Simulation summary

PBEsol run on LaCoSi (space group P4/nmm), (100) surface, 4.0 Å film finished: γ_surf = 1.36 J m-2
PBE run on Fe5PtNi4 (space group Pmmm), (110) surface, 4.2 Å film finished: γ_surf = 1.98 J m-2
PBE+D3(BJ) run on CuGaSTe (space group R3m), (11-20) facet, slab thickness = 4.0 Å (remark: doubtful: it includes the strain energy of another functional's geometry) finished: γ_surf = 0.42 J m-2
LDA run on CoPtAl2 (space group Pmc21), (010) surface, 10.3 Å film (remark: doubtful: it includes the strain energy of another functional's geometry) finished: γ_surf = 2.26 J m-2
r2SCAN+rVV10 run on ordered Ga0.5Al0.5Sb (space group P3m1), (11-20) facet, slab thickness = 8.8 Å (remark: doubtful: it includes the strain energy of another functional's geometry) finished: γ_surf = 0.64 J m-2
r²SCAN run on TiTaGe2Si2 (space group F222), (110) surface, 4.2 Å film (remark: doubtful: it includes the strain energy of another functional's geometry) finished: γ_surf = 1.94 J m-2
LDA run on cubic aluminum phosphide, (110) facet, slab thickness = 7.7 Å finished: γ_surf = 1.08 J m-2
SevenNet-l3i5 (machine-learned potential) run on MnP-type nickel monosilicide (space group Pnma), (100) facet, slab thickness = 10.3 Å finished: γ_surf = 1.91 J m-2
SevenNet-l3i5 (machine-learned potential) run on zinc silicon nitride (space group R3m), (11-20) facet, slab thickness = 6.1 Å finished: γ_surf = 1.11 J m-2
MACE-MPA-0+D3(BJ) (machine-learned potential) run on Ta2As3P (space group Cm), (010) surface, 5.0 Å film finished: γ_surf = 2.10 J m-2
PBE+D3 run on corundum-type indium oxide (space group R-3c), (0001) facet, slab thickness = 9.7 Å (remark: doubtful: it includes the strain energy of another functional's geometry) finished: γ_surf = 1.42 J m-2
revTPSS run on TaNbO5 (space group Pmn21), (100) facet, slab thickness = 9.6 Å (remark: doubtful: it includes the strain energy of another functional's geometry) finished: γ_surf = 0.69 J m-2
PBEsol run on CoPdNi (space group P3m1), (11-20) facet, slab thickness = 3.9 Å finished: γ_surf = 2.24 J m-2
PBE run on Au2O3 (space group Fdd2), (010) surface, 6.4 Å film (remark: doubtful: it includes the strain energy of another functional's geometry) finished: γ_surf = 1.08 J m-2
SevenNet-l3i5 (machine-learned potential) run on PtIn2 (space group Fm-3m), (111) surface, 14.9 Å film finished: γ_surf = 0.58 J m-2
PBEsol run on rock-salt indium arsenide (space group Fm-3m), (001) facet, slab thickness = 14.1 Å finished: γ_surf = 0.46 J m-2 [measured: InAs (F-43m): surface energy 0.43 J/m² (single crystal, (110) face, indentation)]
PET-OMat-S (machine-learned potential) run on FeMo2 (space group P-3m1), (11-20) facet, slab thickness = 6.5 Å finished: γ_surf = 2.57 J m-2
LDA run on TiVO4 (space group I-4m2), (100) facet, slab thickness = 5.7 Å (remark: doubtful: it includes the strain energy of another functional's geometry) finished: γ_surf = 0.88 J m-2
r²SCAN run on TiW7 (space group Cmmm), (010) facet, slab thickness = 6.7 Å finished: γ_surf = 3.44 J m-2
r²SCAN run on ordered In0.5Al0.5N (space group R3m), (11-20) facet, slab thickness = 9.9 Å finished: γ_surf = 1.56 J m-2
PBE run on ordered PbS0.5Se0.5 (space group R-3m), (11-20) facet, slab thickness = 8.5 Å (remark: doubtful: it includes the strain energy of another functional's geometry) finished: γ_surf = 0.23 J m-2
PBEsol run on germanium telluride (space group P63/mmc), (10-10) facet, slab thickness = 18.4 Å finished: γ_surf = 0.35 J m-2
PBE+D3 run on MgCd4SSe4 (space group Imm2), (100) surface, 6.4 Å film (remark: doubtful: it includes the strain energy of another functional's geometry) finished: γ_surf = 0.60 J m-2
PBEsol run on HfC (space group P63mc), (10-10) surface, 9.8 Å film finished: γ_surf = 2.20 J m-2 [measured: HfC (phase not stated): mean surface energy 1.825 J/m² (1773 K, multiphase equilibrium)]